Computed values

Q: What does DFT-PBEsol give for wurtzite AlN with Mg on 8.33% of the cation sites and Ti on 8.33% of the cation sites ((0001) film at 0% biaxial strain, one quasi-random Al40Mg4Ti4N48 cell, uniform polarization reversal through the layered hexagonal structure) (remark: the same calculation in r2SCAN+rVV10 missed its lab check; real films switch at far lower fields)?
A: The forward intrinsic coercive field (maximum-slope estimate from the switching path) is 27.2 MV/cm and the E_c (intrinsic, max. path slope, backward) is 26.1 MV/cm.